crystal, symmetry, system, theory, remark, result
the gas-phase reaction SiH3(NC4H8) → SiH2 + pyrrolidine, -, NC4H8: pyrrolidino, ωB97M(2)//PBE0-D3(BJ), not checked against measurements, reaction enthalpy ΔHr at T = 298 K 279.7 kJ mol⁻¹
diamond cubic Si, -, "interstitial Pt atom, charge +1, spin 1/2, about C2h symmetry, nucleus: Si with 4 Si at 2.32 to 2.36 Å, 2.32 Å from the atom with the most spin, mean of 2 alike", r2SCAN on HSE06 geometries, probably depends on the cell's size, N↑ − N↓ in the atom's Voronoi cell 0.006 electrons
RhSi, P21/c, "r2SCAN structure, axes a < b < c", HSE06 + Boltzmann transport with a constant mean free path, "the same calculation in r2SCAN missed its lab check; its Fermi surface is small, so slight doping could change this greatly", direction-averaged initial slope dρ_H/dB of the ordinary Hall resistivity at 295 K (negative if electron-like) 23.3 ×10⁻¹⁰ m³/C
Sn atom adsorbed on free-standing graphene containing a divacancy with 4 O-for-C substitutions around its edge, -, -, rev-vdW-DF2 on r2SCAN+rVV10 geometries, not checked against measurements, penetration barrier through the sheet from the landing site 1.87 eV